1. reaction ScCp3* → ScCp2* + (Cp)* on Al/Sc-terminated Al3Sc(111) precovered with 3.4 C2H5 per nm², simulation cell of 2.03 nm² in the surface plane: harmonic transition-state theory on r2SCAN+rVV10//rev-vdW-DF2 (remark: the same calculation in rev-vdW-DF2 missed its lab check on clean surfaces' barriers; the layer rearranges into a higher form than its reference, and a lower one may exist; any barrier to entering the layer is left out; only an estimate, as no saddle converged; may be too fast, as any rise to the separated fragments isn't counted) common logarithm of the reaction probability per surface collision from the gas phase at 300 °C, layer blocking not included -0.3
2. (10-10) face of AlN with no preadsorbed species, etch step *AlCl + HCl(g) → *AlCl-Cl + H (on 1 N), where Cl is shared with Al (HCl splitting its H-Cl bond; once the site has reacted with 1 HCl), periodic slab with a lateral area of 0.93 nm²: RPBE//r2SCAN+rVV10 (remark: not checked against measurements; other bonds change too; the product isn't quite the equation's) reaction energy from separated reactants to product -2.31 eV
3. hydroxylated wurtzite ZnO(10-10) slab with surface densities of 3.0 terminal OH, 3.0 bridging OH and 3.0 H2O per nm², surface O atom (bonded to Zn, and to Si of the adsorbate; accepting an H bond from O; level with the adsorbate-free surface's top heavy atom) beside the adsorbed product of the step O-H* + SiCl4 → O-SiCl3* + HCl, θ = 0.75 nm⁻²: r2SCAN on r2SCAN+rVV10 geometries (remark: the product may have lower forms) atoms-in-molecules (AIM) charge on O in the ground state -1.50 e, final-state Bader charge of O, including the core-hole charge -0.87 e
4. β-Si3N4, defect pair of a substitutional B impurity at the Si site and Si on the N site (B_Si–Si_N), charge +1, spin 1/2, on the N site with 3 Si at a mean 1.73 Å, about C1 symmetry, nucleus: B with 3 N at 1.51 to 1.55 Å and 1 Si at 2.17 Å, part of the defect, 2.17 Å from the atom with the most spin: DFT-HSE06 (remark: in a test radical the isotropic part was over 25% off the all-electron value) isotropic ¹¹B hyperfine coupling constant -3.46 MHz, b(¹¹B) (A∥ = a + 2b) 10.5 MHz
5. Si22C22O33H66 model of organosilicate glass (SiCOH) with a methyl-to-silicon ratio of 1, one Kr atom, most favorable site in one cell, center to nearest glass atom 2.09 Å before insertion, shortest contact after insertion 2.81 Å for Kr–H: r2SCAN on r2SCAN+rVV10 geometries (remark: not checked against measurements; the glass is a bond-switching model) E_sol (vs. free gas, < 0 if bound) 0.08 eV
6. SnO2 (P42/mnm) doped on the Sn site at an atomic ratio V/(V+Sn) of 4.17% (1.1×10²¹ cm⁻³), periodic dopants in charge state q = 0, undoped lattice parameters from r2SCAN, w/o SOC: DFT-r2SCAN (remark: not checked against measurements) mean energy of the third-lowest majority-spin V d conduction-band level relative to the VBM 4.87 eV, bottom of the third-lowest majority-spin V d level in the conduction band (above the valence band edge) 4.49 eV, top of the third-lowest majority-spin V d level in the conduction band (above the valence band edge) 5.31 eV, filling of the third-lowest majority-spin V d level in the conduction band 0.0 %, share on V of the third-lowest majority-spin V d level in the conduction band 47 %
7. a-In-Zn-O (cation ratio In:Zn = 1:5), O atom (bonded to 1 In and 4 Zn; 3.61 Å from the defect) at an O vacancy (charge 0; the missing O was bonded to 2 In and 2 Zn; nearest metals In at 1.2 Å, Zn at 2.0 Å, In at 2.5 Å, Zn at 2.7 Å and Zn at 3.6 Å): HSE06 on r2SCAN geometries (remark: such values missed their lab check; a learned potential made the glass) ¹⁷O C_Q 2.77 MHz
8. a-InGaZnO (In:Ga:Zn = 1:3:6), O atom (neighbours Zn at 1.96 Å (which has 4 O), Zn at 1.97 Å (4 O), Ga at 2.01 Å (5 O), In at 2.13 Å (5 O)), melt-quench model no. 5, without defects, 1 eV smearing, energy calibration from the experimental ZnO peak position: r2SCAN with a full core hole (remark: such values missed their lab check; a learned potential made the glass) O K-edge absorption onset at a cross section of 0.25 Mb 532.16 eV, E_centroid (O K-edge XAS, 528–548 eV) 538.89 eV, 1st peak energy in O K-XANES (of 5 peaks) 534.1 eV, O K-edge XAS peak position (peak 2 of 5) 538.2 eV, O K-edge absorption peak energy (3rd of 5 peaks) 539.7 eV, energy position of peak 4 of 5 in the O K-edge X-ray absorption near-edge structure 542.2 eV
9. the gas-phase ion-pair formation e⁻ + MoCl5(thf) → MoCl4(thf)⁺ + Cl⁻ + e⁻, thf: tetrahydrofuran: r2SCAN-D4//ωB97X-D3(BJ) (remark: not checked against measurements) thermochemical onset at 0 K 6.25 eV
10. hydroxylated MgO(111), with 13.1 bridging OH per nm², band of the C-H stretch of CH3 bonded to N (mixed with the antisymmetric C-H stretch of CH3 bonded to N; the 2nd highest in wavenumber of 3 such; 5 modes per cell) at the reacting site after the step O-H* + Hf(NMe2)4 → O-Hf(NMe2)3* + HNMe2, 0.9 nm² cell: r2SCAN+rVV10 (remark: such values missed their lab check in r2SCAN+rVV10; the product may have lower forms) intensity-weighted average harmonic wavenumber 2935 1/cm, ν_anh (Morse estimate) 2804 1/cm, harmonic vibrational frequency upon H-to-D isotopic substitution 2165 1/cm
11. AlI3(ads) → AlI2(ads) + I(ads) on Al/Cu-terminated η2-CuAl(001) in the b < c < a axis setting: RPBE//rev-vdW-DF2 energy barrier for the surface reaction from the adsorbed initial state 0.36 eV, apparent activation energy relative to the gas-phase reactant -1.09 eV
12. a-InGaZnO (In:Ga:Zn = 1:1:2), H atom (neighbours Zn at 1.64 Å (which has 3 O), Zn at 1.78 Å (4 O); nearest O at 2.44 and 2.52 Å) at an O vacancy with one H 2.1 Å away (charge -1; as H on metal; the missing O was bonded to 2 Ga and 1 Zn; the metals nearest to the vacant site are Ga at 1.4 Å, Ga at 1.4 Å, Zn at 2.1 Å, In at 3.1 Å and Zn at 3.1 Å): HSE06 on r2SCAN geometries (remark: such values missed their lab check, which had only other elements; a learned potential made the glass; metals trap two of the electrons, and in HSE06 such forms are almost never as stable as charge +1; the sign means little, as η is near 1) ²H quadrupolar coupling constant (C_Q) 0.041 MHz, EFG asymmetry parameter η 0.91